DFT results

## O vacancy–H complex in the interface region of Al2O3 on the As-terminated (001) surface of In0.5Ga0.5As, interface 1 (upper In0.5Ga0.5As(001), As-terminated, against Al2O3) + 1.0 Å into a-Al2O3
TASK results
remark: one site in one model; the same calculation in HSE06 missed its lab check
energy of the +1/-1 transition level relative to the valence-band edge of In0.5Ga0.5As: 0.66 eV